{"compound": "VN (100)/SrMg2Sb2 (0001)", "method": "r2SCAN+rVV10", "remark": "this method failed a lab check: work of separation", "work per unit area to separate the interface into two free surfaces [J/m2]": 0.791}
{"compound": "Hf (0001)/Ta2B (101)", "method": "r2SCAN+rVV10", "work per unit area to separate the interface into two free surfaces [J/m2]": 4.59, "smallest cross-interface atomic separation [Å]": 2.42, "Φ(Hf) − Φ(Ta2B) [eV]": 0.831}
{"compound": "tetragonal TiCuGeAs", "space_group": "P4/nmm, #129", "method": "r2SCAN meta-GGA", "ρ [g/cc]": 7.09, "energy relative to the most stable decomposition products [meV atom⁻¹]": 72, "cohesive energy (E_coh) [eV per atom]": 4.29, "total DOS at the Fermi energy [per eV per atom]": 0.21}
{"compound": "Tm (10-10)/BaMoO4 (101)", "method": "r2SCAN+rVV10", "smallest cross-interface atomic separation [Å]": 2.10, "interfacial dipole [eV]": 1.89}
{"compound": "Pm-3m VTc(110) on Fd-3m Ca2Nb2O7(110)", "method": "r2SCAN+rVV10 with HSE06 band edges", "remark": "this method failed a lab check: a barrier's change between two metals on one substrate", "n-SBH [eV]": 0.613, "p-SBH [eV]": 2.31}
{"compound": "W5Si3 (110)/SrBi2O4 (100)", "method": "r2SCAN+rVV10", "remark": "this method failed a lab check: work of separation", "work per unit area to separate the interface into two free surfaces [J/m2]": 1.48}
{"compound": "PbZr0.5Sn0.5O3/Ba0.5Pb0.5SnO3 on Ba0.5Pb0.5SnO3(001)", "method": "a dielectric-dependent hybrid + spin-orbit coupling", "remark": "this method failed a lab check: barrier for electrons", "barrier height for electrons going from PbZr0.5Sn0.5O3 to Ba0.5Pb0.5SnO3 [eV]": -1.23}
{"compound": "P-3m1 Ni2In3(0001) on F-43m ZnS(110)", "method": "r2SCAN+rVV10", "remark": "this method failed a lab check: work of separation", "work per unit area to separate the interface into two free surfaces [J/m2]": 0.774}
{"compound": "In0.5Ga0.5Sb/In0.375Al0.625As0.375Sb0.625 on GaSb(001)", "method": "HSE06 + spin-orbit coupling", "barrier height for electrons going from In0.5Ga0.5Sb to In0.375Al0.625As0.375Sb0.625 [eV]": 0.280, "barrier height for holes going from In0.5Ga0.5Sb to In0.375Al0.625As0.375Sb0.625 [eV]": 0.585, "calculated E_g(In0.5Ga0.5Sb) [eV]": 0.328, "calculated E_g(In0.375Al0.625As0.375Sb0.625) [eV]": 1.19}
{"compound": "trigonal GeO2 (10-10)/HfSe3 (001)", "method": "r2SCAN+rVV10", "smallest cross-interface atomic separation [Å]": 2.38}
{"compound": "Hf (0001)/Er (0001)", "method": "r2SCAN+rVV10", "work per unit area to separate the interface into two free surfaces [J/m2]": 3.07, "smallest cross-interface atomic separation [Å]": 3.04, "Φ(Hf) − Φ(Er) [eV]": 1.28}
{"compound": "SrMg (100) on a CsF (100) substrate, coincidence cell 2", "method": "r2SCAN+rVV10 with HSE06 band edges", "remark": "this method failed a lab check: a barrier's change between two metals on one substrate", "n-SBH [eV]": 0.680, "p-SBH [eV]": 6.67}
{"compound": "Sb (0001)/hexagonal MoS2 (0001)", "method": "r2SCAN+rVV10", "smallest cross-interface atomic separation [Å]": 3.40, "interfacial dipole [eV]": -0.309}
{"compound": "HfS2/MoSeS vdW heterojunction", "method": "HSE06 with r2SCAN's spin-orbit shift", "calculated E_g(MoSeS) [eV]": 1.94, "calculated E_g(HfS2) [eV]": 2.01}
{"compound": "WSe2/SnSe2 vdW heterojunction", "method": "r2SCAN+rVV10 with HSE06 band edges", "barrier height for electrons going from SnSe2 to WSe2 [eV]": 1.49}
{"compound": "Ho2O2Se (01-11)/GdTaO4 (001)", "method": "r2SCAN+rVV10", "work per unit area to separate the interface into two free surfaces [J/m2]": 1.34, "smallest cross-interface atomic separation [Å]": 2.09, "interfacial dipole [eV]": -0.334}
{"compound": "I41md NbAs(101) on Fm-3m ZrO2(111)", "method": "r2SCAN+rVV10 with HSE06 band edges", "remark": "this method failed a lab check: a barrier's change between two metals on one substrate", "n-SBH [eV]": 1.21, "p-SBH [eV]": 3.79}
{"compound": "InGaAs2 (100) [zincblende (110)]/GaAs (110)", "method": "r2SCAN+rVV10", "work per unit area to separate the interface into two free surfaces [J/m2]": 1.63, "smallest cross-interface atomic separation [Å]": 2.43, "interfacial dipole [eV]": 0.0687}
{"compound": "Sb (0001)/BaO-terminated BaZrO3 (001) (cubic perovskite structure) stack", "method": "r2SCAN+rVV10 with HSE06 band edges", "n-SBH [eV]": 2.99}
{"compound": "TiN (100)/cubic GaN (100)", "method": "r2SCAN+rVV10", "smallest cross-interface atomic separation [Å]": 1.81, "interfacial dipole [eV]": -4.63}
{"compound": "Ta (110)/rhombohedral Al2O3 (01-12), coincidence cell 2", "method": "r2SCAN+rVV10", "smallest cross-interface atomic separation [Å]": 2.09, "interfacial dipole [eV]": 1.38}
{"compound": "HfN (100)/Cu3PSe4 (010)", "method": "r2SCAN+rVV10", "smallest cross-interface atomic separation [Å]": 2.60, "interfacial dipole [eV]": -2.40}
{"compound": "Fd-3m ZnAl2O4(110) on F-43m SiGe(110)", "method": "r2SCAN+rVV10", "work per unit area to separate the interface into two free surfaces [J/m2]": 1.65, "smallest cross-interface atomic separation [Å]": 1.74, "interfacial dipole [eV]": -0.649}
{"compound": "YBO3 (100)/CuGaSe2 (103) interface", "method": "r2SCAN+rVV10 with HSE06 band edges", "barrier height for holes going from YBO3 to CuGaSe2 [eV]": -2.50, "barrier height for electrons going from CuGaSe2 to YBO3 [eV]": 3.25}
{"compound": "Cr3Si (100)/TaN (11-20) (P-62m)", "method": "r2SCAN+rVV10", "smallest cross-interface atomic separation [Å]": 1.91}
{"compound": "K (110)/C-terminated WC (0001) (tungsten carbide structure) stack", "method": "r2SCAN+rVV10", "reversible work per unit area to separate the interface into two free surfaces [J/m2]": 1.77, "work of adhesion (capped at twice the metal surface energy) [J/m2]": 0.265, "contact angle (CA) [deg]": 0, "equilibrium interface separation d_eq [Å]": 2.18}
{"compound": "Bi2Te3 (0001)/Si (110) interface, coincidence cell 2", "method": "r2SCAN+rVV10 with HSE06 band edges", "barrier height for holes going from Bi2Te3 to Si [eV]": 0.344, "barrier height for electrons going from Si to Bi2Te3 [eV]": -0.510}
{"compound": "Co (0001)/LiCl (001) (rock salt structure) stack", "method": "r2SCAN+rVV10", "equilibrium interface separation d_eq [Å]": 2.71}
{"compound": "Pbcn Mo2C(010) on I4/mmm MoSi2(110), fit 2", "method": "r2SCAN+rVV10", "work per unit area to separate the interface into two free surfaces [J/m2]": 4.31, "smallest cross-interface atomic separation [Å]": 1.96, "Φ(Mo2C) − Φ(MoSi2) [eV]": 0.331}
{"compound": "Nb (111) on an Al2Ge2O7 (100) substrate", "method": "r2SCAN+rVV10 with HSE06 band edges", "remark": "this method failed a lab check: a barrier's change between two metals on one substrate", "n-SBH [eV]": 1.56, "p-SBH [eV]": 4.10}
{"compound": "Li3As (0001)/MoSe2 (0001) interface", "method": "r2SCAN+rVV10 with HSE06 band edges", "barrier height for holes going from Li3As to MoSe2 [eV]": 0.956, "barrier height for electrons going from MoSe2 to Li3As [eV]": 0.637}
{"compound": "Ibam SiS2(010) on F-43m InP(110)", "method": "r2SCAN+rVV10", "work per unit area to separate the interface into two free surfaces [J/m2]": 0.170, "smallest cross-interface atomic separation [Å]": 3.27, "interfacial dipole [eV]": -0.263}